vdW-DF-cx gives tetragonal V₂Ir₃Zn (P4/mmm, no. 123) (remark: doubtful: it includes the strain energy of another functional's geometry) a formation energy per atom of -0.47 eV atom⁻¹. RPA@r2SCAN gives CaZrN2 (R-3m) a formation energy per atom of -1.65 eV atom⁻¹. LAK predicts that tetragonal Ba₂AuIn₇ (P4̄m2, no. 115) (remark: doubtful: it includes the strain energy of another functional's geometry) has a formation energy per atom of -0.48 eV atom⁻¹. When CeNi (CrB type, Cmcm) is measured, the formation enthalpy is -60.6 kJ/mol. LDA predicts that cubic CeNi (Pm3̄m, no. 221) has a formation energy per atom of -0.14 eV atom⁻¹. OFR2 gives trigonal Cu₄Ag₃Sn₃ (P3m1, no. 156) (remark: doubtful: it includes the strain energy of another functional's geometry) a formation energy per atom of 0.14 eV atom⁻¹. r2SCAN+SOC gives orthorhombic YTiAu₆ (Pmm2, no. 25) (remark: doubtful: it includes the strain energy of another functional's geometry) a formation energy per atom of -0.56 eV atom⁻¹. MACE-MPA-0 (machine-learned potential) predicts that orthorhombic ordered Cd₀.₇₅Hg₀.₂₅Se₀.₂₅S₀.₇₅ (Ima2, no. 46) has a formation energy per atom of -0.52 eV atom⁻¹. HSE06 predicts that rhombohedral ordered Zn₀.₈Cd₀.₂S₀.₆Se₀.₄ (R3m, no. 160) (remark: doubtful: it includes the strain energy of another functional's geometry) has a formation energy per atom of -0.57 eV atom⁻¹. In the lab, Li2O2 (hexagonal, P63/mmc) shows a formation enthalpy of -632.62 kJ/mol (298 K). LDA gives LiO (P63/mmc) (started as wurtzite) a formation energy per atom of -1.06 eV atom⁻¹. MACE-MPA-0 (machine-learned potential) predicts that Co7Sn3 (C2/m) has a formation energy per atom of 0.11 eV atom⁻¹. MACE-MPA-0 (machine-learned potential) gives Sn5Ge3Si4 (P3m1) a formation energy per atom of 0.10 eV atom⁻¹. rMS-RPBEl predicts that rhombohedral Hg₂Li₂SrP₂ (R3̄m, no. 166) has a formation energy per atom of -0.39 eV atom⁻¹. SCAN+rVV10 predicts that SnPtS4 (C2/m) has a formation energy per atom of -0.57 eV atom⁻¹. optB88-vdW predicts that tetragonal Zr₂Nb₄TaMoGe₄ (I4mm, no. 107) (remark: doubtful: it includes the strain energy of another functional's geometry) has a formation energy per atom of -0.35 eV atom⁻¹. r2SCAN predicts that Cd7HgS6Se2 (P3m1) has a formation energy per atom of -0.71 eV atom⁻¹. SG4 predicts that Ca2Zn4AlSn3 (C222) has a formation energy per atom of -0.30 eV atom⁻¹. LDA gives trigonal GeSb₄STe₆ (P3̄m1, no. 164) (remark: doubtful: it includes the strain energy of another functional's geometry) a formation energy per atom of -0.14 eV atom⁻¹. rev-vdW-DF2 gives monoclinic ordered HfS₁.₅Te₀.₅ (C2/m, no. 12) a formation energy per atom of -1.50 eV atom⁻¹. r2SCAN+rVV10 predicts that ZrVPt2Se8 (P2/m) has a formation energy per atom of -0.73 eV atom⁻¹. MACE-MPA-0 (machine-learned potential) gives Ti3MoRu3Co (P4mm) a formation energy per atom of -0.45 eV atom⁻¹. MACE-MPA-0 (machine-learned potential) predicts that monoclinic ordered K₀.₅Na₀.₅NbO₃ (Cm, no. 8) (remark: doubtful) has a formation energy per atom of -2.59 eV atom⁻¹. PBEsol gives monoclinic HfWV₂C₄ (C2/m, no. 12) a formation energy per atom of -0.46 eV atom⁻¹. LDA predicts that trigonal KNa₂Cl₃ (P3̄m1, no. 164) has a formation energy per atom of -2.02 eV atom⁻¹. r2SCAN predicts that Ir7Ge2Si2 (P3m1) has a formation energy per atom of -0.15 eV atom⁻¹.